Simulation summary

## SbSr₂ (space group I4/mmm), (100) facet, thickness t = 12.4 Å
EV93 results
vacuum work function: 2.35 eV

## chalcopyrite As₂CdSi, Se_As, sublattice concentration 1/16
r2SCAN+D3(BJ) results
substitution energy: 0.60 eV